DFT results

r²SCAN predicts that orthorhombic Ni2Ge(101) surface (spin-unpolarized) has a work function of 4.8 eV.

r²SCAN predicts that Ge5Se6(110) surface (C2/m) has a work function of 5.0 eV.